Simulation summary

Crystal & Symmetry & Case & Method & Remark & Result \\
\hline
C$_{4}$NZr$_{8}$ & R$\bar{3}$m, No. 166 & - & BEEF-vdW & doubtful: it includes the strain energy of another functional's geometry & ΔH$_{f}$ -0.91 eV/atom \\
InO$_{3}$Sb & R3m, No. 160 & - & HSE & - & unit cell dimension a 5.950 Å; lattice constant c 7.752 Å \\
Sb$_{5}$Sc$_{4}$Ti & I4/mmm, No. 139 & - & PET-OMat-S (machine-learned potential) & - & bulk modulus B 67 GPa \\
CoFeSb$_{2}$Ti$_{2}$ & I$\bar{4}$2d, No. 122 & - & r²SCAN & - & electronic DOS in a window of about ±0.4 eV centered on the Fermi energy 0.411 states/eV per atom; spin polarization near the Fermi level -62.48 %; maximum local spin moment 1.613 Bohr magnetons \\
3R-gallium selenide & - & Ru$_{Ga}$ center (site 2 of 2), 1-in-14 replacement & GGA-PBEsol & - & total spin moment m$_{s}$ of the cell 1 Bohr magnetons; maximum local spin moment 0.640 Bohr magnetons \\
distrontium cuprate & Immm, No. 71 & Bi$_{Cu}$ center, 1-in-5 replacement & HSE & - & substitution energy E$_{sub}$ 0.97 eV \\
As$_{5}$Bi$_{2}$SbTe$_{6}$ & Pm, No. 6 & - & revTPSS & doubtful: it includes the strain energy of another functional's geometry & ΔH$_{f}$ -0.02 eV/atom \\
B82-AlZr$_{2}$ & - & - & PET-OMAD-S (machine-learned potential) & - & Voigt–Reuss–Hill shear modulus 48.89 GPa; E$_{VRH}$ 125.9 GPa; C11 167.9 GPa; C12 87.88 GPa; C13 47.45 GPa; C33 187.9 GPa \\
Hf5Zn3 & P4/mmm & (110) surface, 11.3 Å film & HSE & doubtful: it includes the strain energy of another functional's geometry & surface energy per unit area 2.01 J/m² \\
AsCuLiNa & Ama2, No. 40 & - & GGA-PBEsol & - & ΔH$_{f}$ -0.37 eV/atom \\
Be6Mn8Si6O24SeS & P23 & - & LAK & not the ground state & magnetic moment per atom 0.87 μB per atom \\
Mg$_{2}$PdSr & Cmcm, No. 63 & Ba$_{Sr}$ center, 1-in-8 replacement & r²SCAN & doubtful: the k-mesh, or the interpolation on it, may be too coarse & unit cell dimension a 4.372 Å; lattice parameter b 11.42 Å; lattice constant c 8.213 Å \\